Simulation summary

Task: estimate the PBEsol result for ruthenium at the cobalt position (site 1 of 4) in Fe8Co7Ni (Fmmm) (1 out of 14).
Answer: density of states N(E) averaged over approximately E_F ± 0.4 eV 0.950 states/eV per atom, spin polarization near E_F -58.81 %, net spin magnetic moment per cell 68.58 μ_B and max. atomic spin moment m_s 2.777 μ_B

Q: What does PBEsol give for MgLi2SiSTe3 (Cm)?
A: The mean separation ⟨d⟩ between lithium and its 4 closest neighbors is 2.638 Å.

Task: estimate the SOGGA11 result for neutral antisite phosphorus on the magnesium sublattice in MgAgP (F-43m) (24-atom cell, chemical potentials of the pure elements).
Answer: defect formation energy 3.47 eV

Task: estimate the r2SCAN result for the (100) surface of Fe7Ir (I4/mmm) (6.0 Å film).
Answer: density of states N(E) averaged over approximately E_F ± 0.2 eV 0.859 states/eV per atom and max. atomic spin moment m_s 3.118 μ_B

Task: estimate the PBEsol result for the neutral niobium vacancy (next to 1 Ge and 13 Nb) in Nb8Ge (Fmmm) (36-atom cell, Ge-rich growth conditions).
Answer: defect formation energy 2.80 eV

Q: What does HSE06 give for silicon at the antimony position (site 4 of 6) in In2GaAl3Sb6 (Pm) (1 out of 24)?
A: The calculated maximum gap around the Fermi energy is 1.028 eV and the calculated energy gap between occupied and unoccupied states is 0.000 eV.

Q: What does HSE06 give for Ag substituting for Zn in ZnGeO3 (Pnma) (1 in 8)?
A: The calculated energy gap between occupied and unoccupied states is 1.902 eV, the net spin magnetic moment per cell is 1 μ_B and the max. atomic spin moment m_s is 0.504 μ_B.

Q: What does PBEsol+DMFT give for Ca2CuO3 (100) (Immm) (4.8 Å thick film)?
A: The largest paramagnetic-state d-shell local moment at long times is 0.172 μ_B, the largest equal-time local magnetic moment of any d shell is 0.847 μ_B and the quasiparticle mass enhancement factor m*/m_b is 1.687.